amorphous InGaZnO4 of low density (5.53 g/cm³), O atom (bonded to 2 Ga and 1 Zn; to 1 Ga and 3 Zn without the defect; 1.74 Å from the defect) at an O vacancy (charge +2; the missing O was bonded to 1 In, 1 Ga and 1 Zn; nearest metals Ga at 2.0 Å, Zn at 2.1 Å, In at 2.3 Å, Ga at 2.6 Å and Ga at 3.3 Å) by HSE06 on r2SCAN geometries (remark: such values missed their lab check; a learned potential made the glass; includes a lasting rearrangement of the glass) -> C_Q (e²qQ/h) of ¹⁷O 5.50 MHz